Calculations on triclinic Ca8Nb7O21(PO5)(O2)3 (P1) (nonmagnetic calculation) with DFT-r2SCAN yield a ΔHf of -2.8 eV per atom.
Calculations on the (112) surface of tetragonal AgReO4 (silver rhenium oxide) (I4_1/a) with DFT-r2SCAN yield a non-dissociative H2 adsorption energy with the r2SCAN functional of -0.15 eV.
With r2SCAN+rVV10, we obtain for the (001) surface of La4InTe3 (I4/mmm) a surface energy per unit area of 0.7 J/m².
Calculations on the (150) surface of orthorhombic Ti2ZnN (titanium zinc nitride) (Cmcm) with DFT-r2SCAN yield a surface energy per unit area of 1.8 J/m².
With r2SCAN+rVV10, we obtain for monoclinic AgCdGaTe3 (silver cadmium gallium telluride) (Cc) a ΔHf of -0.4 eV per atom.
Calculations on the (100) surface of Ruddlesden-Popper Ba2PbO4 (I4/mmm) with r2SCAN+rVV10 yield a surface energy per unit area of 0.9 J/m².
Calculations on monoclinic Co2Ni5 intermetallic (C2/c) with r2SCAN+rVV10 yield a magnetization M of 1.1 Bohr magnetons per atom.
Calculations on tetragonal Sb2O2Se (I4/mmm) with DFT-HSE06 yield a calculated direct band gap of 1.54 eV.
With DFT-r2SCAN, we obtain for the (101) surface of orthorhombic ZrTiN (zirconium titanium nitride) (Pmmn) an electron work function of 2.9 eV.
Calculations on tetragonal ordered Ge0.5Si0.5S2 (I-4) with an optimally tuned hybrid (PBE-based, with a spin-orbit correction) yield a calculated difference between the minimum direct gap and the fundamental gap with the optimally tuned hybrid functional of 0.33 eV.
With r2SCAN+U, we obtain for tetragonal Ba24NiV7O40 (barium nickel vanadium oxide) (I-4m2) a magnetization M of 0.1 Bohr magnetons per atom.
Calculations on the (001) surface of orthorhombic NaMn2N3 (sodium manganese nitride) (Cmc2_1) with DFT-r2SCAN (remark: on the NaMn2N side of (001), O next to Mn and Na, H to N) yield a r²SCAN co-adsorption energy of adjacent H2O fragments of -1.23 eV.
With HSE06, as a correction to r2SCAN+rVV10, we obtain for orthorhombic NaGe2N3 (110) (Cmc2_1) an ionization energy of the lowest-energy surface (HSE06) of 5.63 eV and an electron affinity (EA) from the HSE06 hybrid functional of 1.35 eV.
With the study of adsorption in BEEF-vdW (on RPBE's structures), we obtain for the (12-31) surface of Ta7Ru6B8 (P6/m) a BEEF-vdW uncertainty in the adsorption energy of CO of 0.13 eV.
Calculations on orthorhombic Ba3Ge5 (barium germanide) (Cmcm) (compare: mixture) with DFT (LDA) yield a DFT-LDA atomic volume of 26.85 Å3/atom and a formation energy in the local density approximation of -0.638 eV per atom.
Calculations on Pt15AgB16 (Cm) with DFT (LDA) yield an average volume per atom of 11 Å3/atom.